## Y3AsS2 (Immm, no. 71)
DFT-r2SCAN results
ε_1 at 633 nm: -1.5
ε″(633 nm): 1.1

## Ti3W (P21/m)
DFT-r2SCAN results
ε_1 at 633 nm: 0.50
ε″(633 nm): 20

## Al4Pd2MgSc (Amm2, no. 38)
DFT-r2SCAN results
ε_1 at 633 nm: -2.0
ε″(633 nm): 19

## Ag2Au3Sb (Cmmm)
DFT-r2SCAN results
ε_1 at 633 nm: -15
ε″(633 nm): 18

## Cr8Ta3Ti (P3m1, no. 156)
DFT-r2SCAN results
ε_1 at 633 nm: 8.9
ε″(633 nm): 39

## CaF (P4/nmm, no. 129)
r2SCAN+rVV10 results
ε_1 at 633 nm: -0.03
ε″(633 nm): 0.62

## Ga4Pd2IrSr (R-3m, no. 166)
DFT-r2SCAN results
ε_1 at 633 nm: -1.0
ε″(633 nm): 12

## RhWB (Cmcm, no. 63)
DFT-r2SCAN results
ε_1 at 633 nm: -5.8
ε″(633 nm): 30

## Ag3Sr2Ba (P4/mmm, no. 123)
DFT-r2SCAN results
ε_1 at 633 nm: 1.7
ε″(633 nm): 8.2

## Mg8RhPd2 (Immm)
DFT-r2SCAN results
ε_1 at 633 nm: -9.7
ε″(633 nm): 12

## Dy2Ti3Si4 (P41212)
DFT-r2SCAN results
ε_1 at 633 nm: 4.9
ε″(633 nm): 17

## Cu2YS3 (C2/m, no. 12)
DFT-r2SCAN results
ε_1 at 633 nm: 5.7
ε″(633 nm): 1.1

## CoCaGe2 (Cmcm, no. 63)
DFT-r2SCAN results
ε_1 at 633 nm: -2.8
ε″(633 nm): 9.8

## Ga3RuZr2 (P6_3/mmc, no. 194)
DFT-r2SCAN results
ε_1 at 633 nm: 3.6
ε″(633 nm): 22

## MnFe3B4 (Pmm2)
DFT-r2SCAN results
ε_1 at 633 nm: 1.4
ε″(633 nm): 20

## SnRh12Ti3 (P4/mmm, no. 123)
DFT-r2SCAN results
ε_1 at 633 nm: -5.5
ε″(633 nm): 38

## Ga2CuPd4Ca (R-3m, no. 166)
DFT-r2SCAN results
ε_1 at 633 nm: -5.1
ε″(633 nm): 14

## AgSrGe (Imm2, no. 44)
DFT-r2SCAN results
ε_1 at 633 nm: 17
ε″(633 nm): 17

## Mg9Ca2Ba (R-3m, no. 166)
DFT-r2SCAN results
ε_1 at 633 nm: -13
ε″(633 nm): 11

## W5V6Ge (Immm, no. 71)
DFT-r2SCAN results
ε_1 at 633 nm: 0.58
ε″(633 nm): 27

## RhTaB3 (Cmcm, no. 63)
DFT-r2SCAN results
ε_1 at 633 nm: 4.4
ε″(633 nm): 24

## Zn4ScY3 (R-3m, no. 166)
DFT-r2SCAN results
ε_1 at 633 nm: 2.1
ε″(633 nm): 18

## PdCa2Si3 (Fmmm, no. 69)
DFT-r2SCAN results
ε_1 at 633 nm: 6.2
ε″(633 nm): 13

## In2Zn2Ca (I4/mmm, no. 139)
DFT-r2SCAN results
ε_1 at 633 nm: -4.3
ε″(633 nm): 28

## AgRh2Mg6 (P4_2/mnm, no. 136)
DFT-r2SCAN results
ε_1 at 633 nm: -5.5
ε″(633 nm): 12

## In5PdIr4 (P4/mmm, no. 123)
DFT-r2SCAN results
ε_1 at 633 nm: 0.03
ε″(633 nm): 12

## Zn4Au3CuCa2 (P-4m2, no. 115)
DFT-r2SCAN results
ε_1 at 633 nm: -17
ε″(633 nm): 10

## Ga3Pt12Ti (P4/mmm, no. 123)
DFT-r2SCAN results
ε_1 at 633 nm: 12
ε″(633 nm): 37

## PtPdGe4 (Pnc2, no. 30)
DFT-r2SCAN results
ε_1 at 633 nm: 0.80
ε″(633 nm): 23

## In6Ba2Ge3 (P-62m, no. 189)
DFT-r2SCAN results
ε_1 at 633 nm: -6.2
ε″(633 nm): 28

## PdMg3 (Pmmn, no. 59)
DFT-r2SCAN results
ε_1 at 633 nm: -12
ε″(633 nm): 14

## Ga3Mg6La2 (P-62m, no. 189)
DFT-r2SCAN results
ε_1 at 633 nm: -5.1
ε″(633 nm): 21